[RPA@r²SCAN] N3Ti2Y (space group I4/mmm): formation energy = -1.6 eV/atom
[LDA] chromium aluminum carbide (Cr2AlC) (space group R3m): density of states within about 0.2 eV of the Fermi level = 0.859 states/eV per atom, mean Fermi velocity = 2.484 10⁵ m/s
[B3PW91] CsBiTe2 (space group R3m): theoretical band gap = 2.0 eV
[HSE06] Au2PRbSe4 (space group I222), +2.25% biaxial strain parallel to (001): volume = 32 Å³/atom
[HSE06] CdHg3Se8Zn4 (space group P3m1): theoretical smallest direct gap = 0.687 eV
[PET-OMat-S (machine-learned potential)] Be4MgSSe4 (space group R3m) (remark: without LO-TO splitting): highest zone-center phonon = 601 cm-1
[vdW-DF-C09] Ga2Mn2S5 (space group P-3m1), spin polarization neglected: density of states within about 0.4 eV of the Fermi level = 0.590 states/eV per atom
[r²SCAN] Mg4SeTe4Zn (space group Cm), +1.5% biaxial strain parallel to (001) (remark: doubtful): hole mass (harmonic mean over directions) = 0.453 m_e
[PET-OMat-S (machine-learned potential)] Ag3Cu3In2Sn2 (space group Pm): lowest optical phonon at the zone centre (negative if imaginary) = 32.14 cm⁻¹
[r²SCAN] orthorhombic AgCNS: hole mass (harmonic mean over directions) = 0.975 m_e
[r²SCAN] Ga6AlN2As5 (space group Cm), -3.6% uniaxial strain along [010]: volume = 19 Å³/atom
[r²SCAN] F2H2OV2 (space group C2/c), +1.2% shear deformation between [010] and [001]: largest spin moment on one atom = 1.562 μB, energy relative to the unstrained cell = 0.334 meV/atom, shear stress = 0.816 GPa